Task: estimate the DD-PBE0 on HSE06 geometries result for Au_Ga in gallium mononitride (charge -1, spin 1/2, about C3v symmetry, nucleus: Ga with 4 N at 1.92 to 1.96 Å, 3.21 Å from the atom with the most spin, mean of 3 alike) (remark: the isotropic part lacks core polarization).
Answer: ⁶⁹Ga isotropic hyperfine coupling -42.9 MHz and dipolar hyperfine coupling T(⁶⁹Ga) (A∥ = A_iso + 2T) 1.00 MHz